DFT results

According to r2SCAN+rVV10 on rescaled rev-vdW-DF2 geometries, Ru/Si-terminated CsCl-type RuSi(110) with one Ru atom replaced by Cu at a depth of 4.2 Å (remark: the same calculation in rev-vdW-DF2 missed its lab check on pure metals) has an E_f(Cu_Ru) with respect to solid Cu and Ru of 2.49 eV.
According to r2SCAN+rVV10 on rescaled rev-vdW-DF2 geometries, P in place of one Cu atom 1.2 Å below the Cu(110) surface (P relaxes off the site) (remark: the same calculation in rev-vdW-DF2 missed its lab check on pure metals) has a substitutional impurity formation energy (μ_P set by gaseous PH3 minus 3/2 H2, μ_Cu by bulk solid Cu) of -0.60 eV and a solute segregation energy (zero at the corresponding site 3.7 Å deep, negative where this site is more stable) of -0.60 eV.
At the rev-vdW-DF2 level, Ni-terminated δ-Ni2Si(100) with S substituted for one Si atom 3.5 Å below the surface (axes chosen so that b < a < c) (remark: this method missed its lab check on pure metals; the clean slab may be magnetic) shows an E_f(S_Si) referenced to H2S(g) − H2(g) and solid Si of 1.42 eV.
At the rev-vdW-DF2 level, P in place of one Ni atom in the top plane of the ferromagnetic Ni(100) surface (remark: this method missed its lab check on pure metals) shows an incorporation energy of P in place of Ni (P supplied by gaseous PH3 minus 3/2 H2, removed atom added to the ferromagnetic Ni crystal) of -2.20 eV and a solute segregation energy (zero at the corresponding site 5.2 Å deep, negative where this site is more stable) of -0.89 eV.
According to RPBE on rescaled rev-vdW-DF2 geometries, C substituting for one Si atom at a depth of 1.9 Å in Co/Si-terminated CoSi2(110) (remark: the same calculation in rev-vdW-DF2 missed its lab check on pure metals) has a C-on-Si formation energy E_form (chemical potentials: gas-phase CH4 − 2 H2 for C, elemental solid for Si) of 3.71 eV and a solute segregation energy (zero at the corresponding site 3.8 Å deep, negative where this site is more stable) of -0.37 eV.
At the rev-vdW-DF2 level, Ti_Mo in Mo(110) (site depth 2.1 Å) (remark: this method missed its lab check on pure metals) shows an E_f(Ti_Mo) with respect to solid Ti and Mo of -0.92 eV and a solute segregation energy (zero at the corresponding site 4.4 Å deep, negative where this site is more stable) of -0.01 eV.
At the RPBE on rescaled rev-vdW-DF2 geometries level, Ti in place of one Nb atom in the top plane of the Nb(110) surface (remark: the same calculation in rev-vdW-DF2 missed its lab check on pure metals) shows an E_f(Ti_Nb) with respect to solid Ti and Nb of -0.07 eV and a solute segregation energy (zero at the corresponding site 4.6 Å deep, negative where this site is more stable) of -0.15 eV.
At the BEEF-vdW on rescaled rev-vdW-DF2 geometries level, Cl substituting for one Rh atom at a depth of 2.3 Å in Al/Rh-terminated RhAl(110) (remark: the same calculation in rev-vdW-DF2 missed its lab check on pure metals; metastable, as the impurity lies over 1 eV lower away from the site) shows a substitutional formation energy E_f (μ_Cl from gaseous HCl minus 1/2 H2, μ_Rh from bulk solid Rh) of 4.66 eV and a solute segregation energy (zero at the corresponding site 4.3 Å deep, negative where this site is more stable) of -0.93 eV.
At the BEEF-vdW on rescaled rev-vdW-DF2 geometries level, a single W_Si defect 0.6 Å beneath the Si-terminated (111) surface of C54-TiSi2 (shortest axis a, longest axis c) (remark: the same calculation in rev-vdW-DF2 missed its lab check on pure metals; the clean surface is partly reconstructed) shows an E_f(W_Si) with respect to solid W and Si of 2.71 eV and a solute segregation energy (zero at the corresponding site 4.4 Å deep, negative where this site is more stable) of 0.75 eV.
According to r2SCAN+rVV10 on rescaled rev-vdW-DF2 geometries, B in place of one N atom 2.1 Å below the TiN(100) surface (remark: the same calculation in rev-vdW-DF2 missed its lab check on pure metals) has a substitution energy (B taken from gaseous BH3 minus 3/2 H2, N returned to gaseous NH3 minus 3/2 H2) of 0.56 eV and a solute segregation energy (zero at the corresponding site 4.3 Å deep, negative where this site is more stable) of -0.16 eV.
At the RPBE on rescaled rev-vdW-DF2 geometries level, F_Ta in ε-TaN(10-11) (N termination, site depth 0.6 Å) (F displaced from the lattice site after relaxation) (remark: the same calculation in rev-vdW-DF2 missed its lab check on pure metals; metastable, as the impurity lies over 1 eV lower away from the site) shows a substitutional formation energy E_f (μ_F from gaseous HF minus 1/2 H2, μ_Ta from bulk solid Ta) of 0.11 eV.
According to RPBE on r2SCAN geometries, Cu on Ta's site in amorphous Ta36Si14N50 (mean over sites) (remark: not checked against measurements; a learned potential made the glass; the glass settled further at some sites; only 1 site gave a value) has a substitution energy with bulk Cu and bulk Ta as reference states of 1.48 eV.